When LiF (Fm-3m) is measured, the shear modulus is 45 GPa. When LiF (NaCl structure, Fm-3m) is measured, the Young's modulus is 118.64 GPa (polycrystal, 298 K, Voigt-Reuss-Hill average of single-crystal constants, from single-crystal elastic constants). According to r2SCAN, wurtzite LiF in P63mc has an elastic shear modulus of 21.6 GPa and a Young's modulus of elasticity of 57.8 GPa.

According to r2SCAN+rVV10, rock-salt lanthanum nitride has an elastic shear modulus of 74 GPa and a Young's modulus of elasticity of 187 GPa.

According to r2SCAN, Pt2 Si2 Th1 in P4/nmm, #129 has an elastic shear modulus of 72 GPa and a Young's modulus of elasticity of 192 GPa.

According to r2SCAN, LaSF in P4/nmm has an elastic shear modulus of 47 GPa and a Young's modulus of elasticity of 122 GPa.

At the r2SCAN level, O5 Ta1 V1 in P4/n, #85 shows an elastic shear modulus of 56.4 GPa and a Young's modulus of elasticity of 125 GPa.

According to r2SCAN, fergusonite samarium niobate has an elastic shear modulus of 57 GPa and a Young's modulus of elasticity of 151 GPa.

At the r2SCAN+U level, F5 K2 Ni1 in P2_1/c, #14 shows an elastic shear modulus of 14 GPa and a Young's modulus of elasticity of 37 GPa.

At the r2SCAN+rVV10 level, B1 Be1 Cu5 F16 Li1 in P1, #1 shows an elastic shear modulus of 26 GPa and a Young's modulus of elasticity of 68 GPa.

At the r2SCAN level, Ca2 Li1 N1 in P-3m1, #164 shows an elastic shear modulus of 13.3 GPa and a Young's modulus of elasticity of 34 GPa.

According to r2SCAN+U, Ac2 Al1 Co1 O6 in Fm-3m, #225 has an elastic shear modulus of 133 GPa and a Young's modulus of elasticity of 328 GPa.

According to r2SCAN, Ba2 Ge1 O12 Sr2 Ti3 in R-3m, #166 has an elastic shear modulus of 104 GPa and a Young's modulus of elasticity of 256 GPa.

According to r2SCAN+rVV10, CsCl3 in Pnma has an elastic shear modulus of 4.3 GPa and a Young's modulus of elasticity of 11.7 GPa.